Computed values

We ran r²SCAN on interstitial H next to interstitial O in bixbyite In2O3 in Ia-3 (charge -1, C3 symmetry, local vibrational mode: the highest of 5, mainly a stretch of O-H) and found that its anharmonic fundamental wavenumber (along this mode alone) is 3530 cm-1, its anharmonic first-overtone wavenumber is 6891 cm-1, its anharmonic fundamental wavenumber (with D in place of H) is 2601 cm-1, its anharmonic H/D wavenumber ratio is 1.357 and its anharmonic change of the wavenumber (from the harmonic one) is -4.4 %.
We ran r²SCAN on Mg on Zn's site next to interstitial H in InGaZnO4 in P2/m (Ga and Zn ordered in rows, charge +1, C1 symmetry, local vibrational mode: the highest of 3, mainly a stretch of O-H) (remark: the neighbours' giving way would lower it by roughly 1%) and found that its anharmonic fundamental wavenumber (along this mode alone) is 3479 cm-1, its anharmonic first-overtone wavenumber is 6791 cm-1, its anharmonic fundamental wavenumber (with D in place of H) is 2559 cm-1, its anharmonic H/D wavenumber ratio is 1.360 and its anharmonic change of the wavenumber (from the harmonic one) is -4.5 %.
We ran r²SCAN on the Mn_Ga-H_i complex in α-GaN (charge 0, C3v symmetry, local vibrational mode: the highest of 3, mainly a stretch of N-H) and found that its anharmonic fundamental wavenumber (along this mode alone) is 3241 cm-1, its anharmonic first-overtone wavenumber is 6333 cm-1, its anharmonic fundamental wavenumber (with D in place of H) is 2389 cm-1, its anharmonic H/D wavenumber ratio is 1.357 and its anharmonic change of the wavenumber (from the harmonic one) is -4.6 %.
When the H_i-H_i complex in zircon-type HfSiO4 (charge 0, C2 symmetry, local vibrational mode: the highest of 2, mainly a stretch of H-H) is calculated with r²SCAN, the anharmonic fundamental wavenumber (along this mode alone) is 4228 cm-1, the anharmonic first-overtone wavenumber is 8223 cm-1, the anharmonic fundamental wavenumber (with D in place of both H) is 3039 cm-1, the anharmonic H/D wavenumber ratio is 1.391 and the anharmonic change of the wavenumber (from the harmonic one) is -5.2 %.
We ran r²SCAN on the Si_Ga-H_i complex in zinc-blende GaAs in F-43m, cubic (charge 0, C3v symmetry, local vibrational mode: the highest of 3, mainly a stretch of Si-H) (remark: the neighbours' giving way would lower it by roughly 1%) and found that its anharmonic fundamental wavenumber (along this mode alone) is 1824 cm-1, its anharmonic first-overtone wavenumber is 3564 cm-1, its anharmonic fundamental wavenumber (with D in place of H) is 1325 cm-1, its anharmonic H/D wavenumber ratio is 1.376 and its anharmonic change of the wavenumber (from the harmonic one) is -4.4 %.
When H_i in diamond-cubic Ge in Fd-3m, cubic (at the measured lattice, charge -1, C3v symmetry, local vibrational mode: the highest of 2, mainly a stretch of Ge-H) is calculated with r²SCAN (remark: the cell may be too small; the neighbours' giving way would lower it by roughly 3%), the anharmonic fundamental wavenumber (along this mode alone) is 1331 cm-1, the anharmonic first-overtone wavenumber is 2575 cm-1, the anharmonic fundamental wavenumber (with D in place of H) is 964 cm-1, the anharmonic H/D wavenumber ratio is 1.381 and the anharmonic change of the wavenumber (from the harmonic one) is -6.8 %.
When the Vac_Si-H_i complex in 4H-SiC in P63mc, hexagonal (4H polytype, charge -1, C3v symmetry, local vibrational mode: the highest of 3, mainly a stretch of C-H) is calculated with r²SCAN (remark: the ground state's spin is unsure), the anharmonic fundamental wavenumber (along this mode alone) is 2872 cm-1, the anharmonic first-overtone wavenumber is 5593 cm-1, the anharmonic fundamental wavenumber (with D in place of H) is 2134 cm-1, the anharmonic H/D wavenumber ratio is 1.346 and the anharmonic change of the wavenumber (from the harmonic one) is -4.8 %.
When the Y_Hf-H_i complex in monoclinic HfO2 (charge 0, C1 symmetry, local vibrational mode: the highest of 2, mainly a stretch of O-H) is calculated with r²SCAN (remark: the neighbours' giving way would lower it by roughly 2%), the anharmonic fundamental wavenumber (along this mode alone) is 3328 cm-1, the anharmonic first-overtone wavenumber is 6455 cm-1, the anharmonic fundamental wavenumber (with D in place of H) is 2458 cm-1, the anharmonic H/D wavenumber ratio is 1.354 and the anharmonic change of the wavenumber (from the harmonic one) is -5.5 %.
When the N_O-H_i complex in Si2N2O in Cmc21, orthorhombic (charge 0, Cs symmetry, local vibrational mode: the highest of 2, mainly a stretch of N-H) is calculated with r²SCAN, the anharmonic fundamental wavenumber (along this mode alone) is 3378 cm-1, the anharmonic first-overtone wavenumber is 6618 cm-1, the anharmonic fundamental wavenumber (with D in place of H) is 2494 cm-1, the anharmonic H/D wavenumber ratio is 1.354 and the anharmonic change of the wavenumber (from the harmonic one) is -3.9 %.